Computed values

[PBEsol on rescaled r²SCAN geometries] CuZn (Pm-3m), cleavage on the (110) plane, cut between atomic planes 2.06 Å apart, with Cu and Zn outermost on both sides (remark: not checked against measurements): relaxed work of separation (both faces together, in the 1×1 cell) = 2.76 J/m², rigid work of separation (both faces together, unrelaxed) = 2.82 J/m², peak traction (in rigid separation, estimated at r2SCAN's peak opening) = 19.8 GPa
[DFT-r2SCAN] non-crystalline Ga-Zn oxide of metal composition Ga:Zn = 1:5, O atom (bonded to 2 Ga and 1 Zn; 3.05 Å from the defect) at interstitial H (charge +1; as a hydroxyl; nearest metals Zn at 2.4 Å, Ga at 2.5 Å, Zn at 2.6 Å, Ga at 2.6 Å and Zn at 2.8 Å) (remark: such values missed their lab check; a learned potential made the glass): quadrupole coupling C_Q of ¹⁷O = 5.00 MHz, field-gradient asymmetry η = 0.58
[r²SCAN molecular dynamics] SiC (silicon carbide) (P63mc), C knock-on, 4H polytype, on one of the polytype's inequivalent sites, bonded to 4 Si, 192-atom cell at 0 K, kicked about 3° off [000-1], 3° from pointing at a bonded neighbour, on a line that passes 0.1 Å from the Si atom 1.9 Å ahead, one trajectory after a recoil of 97.2 eV: potential energy over the perfect crystal's (at 2.29 fs) = 31.08 eV, potential energy over the perfect crystal's (at 3.22 fs) = 64.93 eV, potential energy over the perfect crystal's (at 4.92 fs) = 38.69 eV, potential energy over the perfect crystal's (at 7.53 fs) = 8.49 eV, potential energy over the perfect crystal's (at 10.69 fs) = 14.10 eV, potential energy over the perfect crystal's (at 15.9 fs) = 37.55 eV
[HSE06+D3(BJ)] interstitial H atom close to the interface of amorphous Al2O3 with single-layer WSe2, 0.4 Å into the monolayer WSe2 from interface 2, bonded to 1 O at charge +1, bonded to 1 Al at charge -1, Fermi level at the VBM of monolayer WSe2, against H2 molecules (remark: one site in one model; a charge may be bound only by the small cell; not checked against measurements): formation energy (charge 0) = 1.85 eV
[DFT-r2SCAN] interstitial H in non-crystalline In-Sc oxide of metal ratio In:Sc = 5:1, charge -1, with H bonded to In at 1.88 Å, In at 1.96 Å, and 2.45 Å from the nearest O (remark: a learned potential made the glass; this method's wavenumbers just missed their lab check): highest harmonic wavenumber of H = 1507 cm-1, Bader charge of H = -0.46 e
[transition-state theory on rev-vdW-DF2//r²SCAN+rVV10] pristine bixbyite In2O3(111), etch step *OH + *OH → *O + H2O(g) (H2O forming from OH and a neighbouring OH; once the site has reacted with 2 HCl), 1.78 nm² cell (remark: not checked against measurements; the initial surface may have a lower form; the products lie above the transition state): log10 of the rate constant of crossing the barrier in s⁻¹ (25 °C) = -8.9, log10 of the rate constant of crossing the barrier in s⁻¹ (250 °C) = 0.5, log10 of the rate constant of crossing the barrier in s⁻¹ (600 °C) = 5.5
[rev-vdW-DF2] bilayer of WSiGeN4 (N-Ge-N-W-N-Si-N from the bottom) on WSi2N4 midway between AbBcBbA BcCaCcB and AbBcBbA CaAbAaC stacking, sites lettered from the bottom, anions in capitals, strained to a common lattice (remark: not checked against measurements): energy relative to AbBcBbA BcCaCcB stacking = 14.27 meV per unit cell, interlayer spacing between the facing atomic planes = 3.035 Å, electrostatic potential step (vacuum above minus below) = 552.5 mV
[DFT-HSE06] monoclinic zirconia, hydrogen interstitial neighboring an aluminum dopant on a zirconium site, charge +1, spin 1/2, about C1 symmetry, nucleus: Zr with 7 O at 2.02 to 2.33 Å, 2.14 Å from the atom with the most spin (remark: a lower, rearranged state exists; the isotropic part is numerically unsure by about 3 MHz; the isotropic part lacks core polarization): isotropic ⁹¹Zr hyperfine coupling a = 13.1 MHz
[DD-PBE0 on HSE06 geometries] rutile tin dioxide, indium dopant on a tin site neighboring an indium dopant on a tin site, charge -1, spin 1/2, about Cs symmetry, nucleus: Sn with 6 O at 2.03 to 2.09 Å, 3.71 Å from the atom with the most spin (remark: the isotropic part lacks core polarization): isotropic ¹¹⁹Sn hyperfine coupling a = 10.9 MHz, axial ¹¹⁹Sn hyperfine coupling b (A∥ = a + 2b) = -0.43 MHz
[HISS] HfSiO4 (hafnium silicate) (I41/amd), manganese dopant on a hafnium site, net spin 4 μB at charge +1 and 3 μB at charge 0 (remark: the spin is unsure; such values missed their lab check): vertical emission energy if radiative (electron capture at charge +1) = 5.57 eV, vertical photoionization energy (hole release from charge +1) = 2.64 eV
[optB88-vdW//rev-vdW-DF2] reaction Rh(cod)(Cp)* → Rh(Cp)* + cod* on Rh(211) precovered with 7.3 CO per nm², 1.78 nm² cell, cod: 1,5-cyclooctadiene (remark: the same calculation in rev-vdW-DF2 missed its lab check on clean surfaces' barriers; an adsorbate's ring lies on the surface, and has nearly left its metal; the barrier may be far too high, as the path may not begin at the reactant's lowest pose; DFT didn't follow the whole path): activation barrier from the adsorbed reactant = 1.15 eV
[r²SCAN on HSE06 geometries] diamond (carbon), technetium substitutional, charge 0, spin 1/2, about D2d symmetry, nucleus: C with 4 C at 1.51 to 1.56 Å, 2.57 Å from the atom with the most spin, mean of 4 alike (remark: in a test radical the isotropic part was over 25% off the all-electron value): isotropic ¹³C hyperfine coupling a = 42.2 MHz, axial ¹³C hyperfine coupling b (A∥ = a + 2b) = 3.17 MHz
[DFT-r2SCAN] amorphous In-Ga oxide (In:Ga = 1:2), O atom (bonded to 2 In and 2 Ga; 3.19 Å from the defect) at an O vacancy (charge 0; the missing O was bonded to 2 In and 1 Ga; nearest metals In at 1.6 Å, Ga at 1.8 Å, In at 2.7 Å, Ga at 3.0 Å and Ga at 3.3 Å) (remark: not checked against measurements; a learned potential made the glass; with the core hole its sign may differ): initial-state O 1s binding-energy shift (relative to its element's mean in the defect-free film) = -0.12 eV, initial-state O 1s binding-energy shift (relative to the same atom without the defect) = -0.08 eV
[r²SCAN+rVV10] hydroxylated (101) face of α-cristobalite SiO2 with 4.9 OH nm⁻² present as single silanols, band of the O-H stretch of weakly hydrogen-bonded OH bonded to Si (one mode per cell) at the reacting site after the step O-HfI3* + H → O-HfI2* + HI (earlier: HfI4 binds at O-H and loses I as HI), 1.6 nm² cell (remark: such values missed their lab check in r2SCAN+rVV10; the product may have lower forms; rough for a hydrogen-bonded group): anharmonic wavenumber (Morse estimate) = 3321 cm-1
[DFT-r2SCAN] Si incorporated on an interfacial Al lattice site in a commensurate RuAl(110)/Ti(0001) heterostructure, substituting on the most compressed Al site, one solute atom per 1.26 nm², matched at 10:18 surface cells, rotated by 5.3°, Ti strained by -2.2% and -4.2% (remark: not checked against measurements; an idealized interface, with no sites tried inside the Ti; a lower structure may exist; a lower, rearranged form isn't counted): segregation energy from a substitutional site in bulk RuAl (negative if bound) = 0.21 eV
[DFT-PBEsol] Ru (ruthenium) (P63/mmc), periodically ordered alloy containing 1 Ni_Ru per 16 Ru lattice sites, neutral Ru15Ni cell of symmetry P-6m2, in tension along [0001], other stresses relaxed: true tensile stress (at 11.2% tensile strain) = 39.8 GPa, true tensile stress (at 12.5% tensile strain) = 39.6 GPa, true tensile stress (at 15% tensile strain) = 39.0 GPa, true tensile stress (at 17.5% tensile strain) = 38.3 GPa
[HSE06 on r²SCAN geometries] non-crystalline In-Ga oxide of metal composition In:Ga = 1:5, Ga atom (bonded to 6 O; to 5 O without the defect; 2.57 Å from the defect) at an O vacancy (charge +2; the missing O was bonded to 1 In and 2 Ga; nearest metals In at 1.9 Å, Ga at 2.0 Å, Ga at 2.6 Å, Ga at 2.7 Å and In at 3.3 Å) (remark: such values missed their lab check; a learned potential made the glass; includes a lasting rearrangement of the glass): quadrupole coupling C_Q of ⁷¹Ga = -11.7 MHz
[r²SCAN + T-matrix and Boltzmann transport] beta-silicon nitride, sulfur dopant on a nitrogen site, 2c (on the threefold axis) N site, charge -1, no free-carrier scattering, 1e20 defects/cm³, averaged over directions (remark: this method missed its lab check on dopants that give free carriers; the defect's scattering is probably a little low; this method makes the pure crystal's conductivity far too high): lattice thermal conductivity at 300 K (with only the defect's force-constant change) = 114 W/(m K)
[r²SCAN on HSE06 geometries] HfZrO4 (Pc), Al on Zr's site next to Ti on Hf's site, polar orthorhombic phase, Hf and Zr in alternate (001) planes, charge 0, spin 1/2, about C1 symmetry, nucleus: Zr with 7 O at 2.03 to 2.46 Å, 2.46 Å from the atom with the most spin (remark: a lower, rearranged state exists; the isotropic part is numerically unsure by about 3 MHz; the isotropic part lacks core polarization; in a test radical the isotropic part was over 25% off the all-electron value): isotropic ⁹¹Zr hyperfine coupling a = 5.47 MHz
[PBEsol on HSE06 geometries] polar orthorhombic hafnium oxide (Pca21), tantalum dopant on a hafnium site neighboring a strontium dopant on a hafnium site, charge -2, spin 1/2, about C1 symmetry, nucleus: Hf with 7 O at 2.03 to 2.25 Å, 3.37 Å from the atom with the most spin (remark: the electron may be partly the host's own): net spin on the atom (in its Voronoi cell) = 0.014 electrons
[rev-vdW-DF2] Al–N(CH3)2 bond scission in Al(N(CH3)2)2Cl* yielding Al(N(CH3)2)Cl* and N(CH3)2* on the Al/Ru-terminated RuAl(110) slab (remark: this method puts whole depositions too far uphill): reaction energy (each species adsorbed separately) = 0.39 eV
[DFT-r2SCAN] amorphous In-Ga-Zn-O (In:Ga:Zn = 2:1:3), O atom (bonded to 2 In and 2 Zn; 2.17 Å from the defect) at an O vacancy holding two H (charge +2; as one H on metal and a hydroxyl; the missing O was bonded to 4 In; nearest metals In at 2.2 Å, In at 2.2 Å, In at 2.5 Å, Zn at 3.0 Å and In at 3.1 Å) (remark: such values missed their lab check; a learned potential made the glass; includes a lasting rearrangement of the glass): quadrupole coupling C_Q of ¹⁷O = -2.39 MHz, field-gradient asymmetry η = 0.60
[unimolecular rate theory on ωB97M(2)//PBE0-D3(BJ)] gaseous IrH(PF3)4, 10 Pa in 100 Pa of N2 (remark: the same calculation in ωB97M-V missed its lab check on main-group rates): log10 of an upper bound on the total one-step unimolecular decomposition rate in s⁻¹ (200 °C) = 0.8
[harmonic transition-state theory on RPBE//rev-vdW-DF2] reaction H2O2* → 2 OH* on Mo(110) precovered with 1.1 PhMe per nm², 1.75 nm² cell (remark: a lower path, on which other bonds change too, may exist; no saddle, as the path falls straight to the products; may be too fast, as any rise to the separated fragments isn't counted; a reactant or product has no intact minimum): log10 of the backward rate constant in s⁻¹ (300 °C, per site at unit coverages) = -26.8
[r²SCAN+rVV10] GeS2 in the amorphous state, one Cl2 molecule, at one cell's bottleneck, centred 1.91 Å from the nearest atom of the undisturbed glass, closest contact Cl to S 3.06 Å (remark: not checked against measurements; a learned potential made the glass; for the intact gas, which may also react with the glass): barrier to permeation (highest point of the easiest path through the glass, relative to the free gas) = 0.81 eV, barrier to diffusion (highest point of the easiest path through the glass, relative to the lowest site) = 1.33 eV, zero-point correction to the barrier to permeation = 0.03 eV
[DFT-r2SCAN] S on Si's site with added H near the interface of SiO2 on Si(001) (model 3), 3.7 Å into the Si from interface 1 (remark: one site in one model; not checked against measurements): passivation reaction energy (negative if exothermic) exchanging atoms with H2 molecules (Fermi level at mid-gap of Si) = -0.58 eV
[r²SCAN molecular dynamics] Si(100)-(2×1), with one Br on each dimer atom, one impact of a neutral 25 eV Ne atom, incident along the normal, on a line that passes 0.93 Å from Br 2.1 Å above the top and 0.70 Å from Si at the top, slab at 0 K (remark: not checked against measurements; one trajectory, not a mean): number of the slab's bonds left broken (between the atoms that remain, after relaxing) = 2, number of new bonds in the slab (between the atoms that remain, after relaxing) = 2
[rev-vdW-DF2 on r²SCAN+rVV10 geometries] MgAl2O4 in the amorphous state, one Ar atom, at one cell's bottleneck, in a ring of 4 Al, 1 Mg and 5 O atoms, centred 1.29 Å from the nearest atom of the undisturbed glass, closest contact Ar to Al 2.23 Å (remark: not checked against measurements; a learned potential made the glass; bonds of the glass change; a lower path may be missing): barrier to permeation (highest point of the easiest path through the glass, relative to the free gas) = 5.52 eV, barrier to diffusion (highest point of the easiest path through the glass, relative to the lowest site) = 3.61 eV
[harmonic transition-state theory on optB88-vdW//rev-vdW-DF2] reaction Ni(tmeda)Cl2* → Ni(tmeda)Cl* + Cl* on Ni/Si-terminated NiSi(111) precovered with 2.6 H per nm², 1.54 nm² cell, tmeda: tetramethylethylenediamine (remark: the same calculation in rev-vdW-DF2 missed its lab check on clean surfaces' barriers; an adsorbed state may be short-lived; may be too fast, as any rise to the separated fragments isn't counted): log10 of the forward rate constant in s⁻¹ (200 °C) = 10.9, log10 of the forward rate constant in s⁻¹ (300 °C) = 11.2, log10 of the forward rate constant in s⁻¹ (400 °C) = 11.4
[transition-state theory on HSE06-D3(BJ)//r²SCAN+rVV10] GaN(10-10), with one F on each top Ga and one H on each top N, etch step *Ga + *NH + HF(g) + NH3(g) → *Ga-F + *NH-H + NH3(g) (HF splitting its H-F bond over Ga and NH, with NH3 as the proton's relay), 0.99 nm² cell (remark: not checked against measurements; a barrierless path may exist; a higher saddle may lie on the way; the products lie above the transition state; the saddle covers only a later part of the step): log10 of the rate constant of crossing the barrier in s⁻¹ (from the start of the path, 25 °C) = -11.5, log10 of the rate constant of crossing the barrier in s⁻¹ (from the start of the path, 250 °C) = -1.2, log10 of the rate constant of crossing the barrier in s⁻¹ (from the start of the path, 600 °C) = 4.3
[rev-vdW-DF2//r²SCAN+rVV10] clean (110) surface of Ta, reaction SiH2Cl* → SiH2* + Cl* (further dissociation; following SiH2Cl2 → SiH2Cl* + Cl*; the grafted Si is bonded to three Ta of the surface), 1.23 nm² cell (remark: not checked against measurements; its electronic state is in doubt): activation barrier = 0.38 eV
[G0W0@ωB97X-D3(BJ)//ωB97X-D3(BJ)] gaseous CrOCl3, name: trichlorooxochromium (remark: not checked against measurements): binding energy of occupied level 7 (counted from the highest, with levels of like energy grouped) = 13.5 eV, binding energy of occupied level 8 (counted from the highest, with levels of like energy grouped) = 13.8 eV, binding energy of occupied level 9 (counted from the highest, with levels of like energy grouped) = 14.3 eV, binding energy of occupied level 10 (counted from the highest, with levels of like energy grouped) = 14.4 eV, binding energy of occupied level 11 (counted from the highest, with levels of like energy grouped) = 14.5 eV, binding energy of occupied level 12 (counted from the highest, with levels of like energy grouped) = 15.4 eV